DFT results

Crystal  Symmetry  System  observed  Method  Remark  Result
ordered PbGe0.5Sn0.5  #156  -1.6% (0001) biaxial strain  -  PET-OMat-S (machine-learned potential)  without LO-TO splitting  highest-frequency Γ mode without LO–TO splitting 168 cm-1
ordered Mg0.4Zn0.6S0.8Se0.2  #119  -  -  GGA-PBEsol  -  average volume per atom 21.1 A^3/atom
ordered CdS0.25Se0.25Te0.5  #160  +0.5% (0001) biaxial strain  -  DSH+SOC  -  theoretical E_g 0.93 eV
Li2ZnSiSe4  I-4  on the lattice of Li2CdSiSe4  -  HSE  -  lowest Γ-point phonon frequency excluding acoustic modes (imaginary reported as negative) 73.73 cm-1
Ti3AlB  Pm-3m  -  -  mBEEF  -  ΔH_f -0.40 eV atom⁻¹
IrRhZnAl  #216  -  -  GGA-PBEsol  -  DOS near E_F (about ±0.2 eV) 0.253 states/eV per atom; Fermi velocity averaged over the Fermi surface 9.040 10⁵ m/s; G_H 110.9 GPa; Hill-averaged Young's modulus 286.0 GPa; elastic stiffness coefficient c11 346.5 GPa; elastic stiffness coefficient c12 166.2 GPa
In5AlN5As  #156  -  -  r²SCAN  -  DOS near E_F (about ±0.4 eV) 0.099 states/eV per atom
ReFeB2  Amm2  -  -  r2SCAN+rVV10  -  average volume per atom 9.1 A^3/atom
Ti4Ni4In2BiSb  #82  -  -  PET-OMat-S+D3(BJ) (machine-learned potential)  without LO-TO splitting  highest-frequency Γ mode without LO–TO splitting 271 cm-1
Ru3HgSiGe  #139  -  -  rev-vdW-DF2  -  DOS near E_F (about ±0.4 eV) 0.631 states/eV per atom
TiCuAl  #74  -  -  r²SCAN  -  average volume per atom 14.5 A^3/atom
Cs2Rb2I3Br  Cm  -  -  r²SCAN  -  low-frequency dielectric constant 5.1
Y3PdCd2  #123  -  -  r²SCAN  without LO-TO splitting  highest-frequency Γ mode without LO–TO splitting 166 cm-1
HfTaAu  #129  -  -  DFT-LDA  -  DOS near E_F (about ±0.2 eV) 0.754 states/eV per atom
FeC2N2S2  #2  -  -  MS1  -  total magnetic moment per atom 0.00 μ_B/atom
MgAs2  I4122  at 1 GPa  -  r²SCAN  -  lowest Γ-point phonon frequency excluding acoustic modes (imaginary reported as negative) 84.00 cm-1; average lattice thermal conductivity at room temperature 6.943 W/m-K; basal-plane (⊥ c) lattice thermal conductivity at room temperature 5.898 W/m-K; κ_L along the c axis at room temperature 9.032 W/m-K; average κ_L at room temperature (isotopically pure) 7.000 W/m-K
Ca2RuZn3  #166  -  -  r²SCAN  -  average volume per atom 18.6 A^3/atom
CaAgTeI  R-3m  -  -  vdW-DF3-opt1  -  average volume per atom 31.6 A^3/atom
TaGa  #63  -  -  PET-OMAD-S (machine-learned potential)  without LO-TO splitting  highest-frequency Γ mode without LO–TO splitting 300 cm-1
Au2AsPSe8  #1  -  -  PBE0-1/3  -  theoretical E_g 2.83 eV
SrSnV2O8  P-3m1  -3% biaxial strain in the (11-20) plane  -  r²SCAN  without LO-TO splitting  highest-frequency Γ mode without LO–TO splitting 994 cm-1
beta-Ga2O3  #12  -1.5% (010) biaxial strain  unstrained Ga2O3 (β, C2/m): thermal conductivity 21 W/(m K)  GGA-PBEsol  -  lowest Γ-point phonon frequency excluding acoustic modes (imaginary reported as negative) 104.6 cm-1; average lattice thermal conductivity at room temperature 17.27 W/m-K; average κ_L at room temperature (isotopically pure) 17.45 W/m-K
BeLi2SiTe4  #82  -  -  DFT-LDA  -  average electron effective mass 0.61 m_0
CdI2Cl  C2  -  -  r²SCAN  doubtful: it relaxed to a cell whose proportions differ from the given one's by over 8%  average volume per atom 41.0 A^3/atom